First-principles data

According to WC, CsCl-type RhIn (space group Pm-3m) has a density of states within about 0.2 eV of the Fermi energy of 0.630 states/eV per atom and an average vF of 3.940 10⁵ m/s.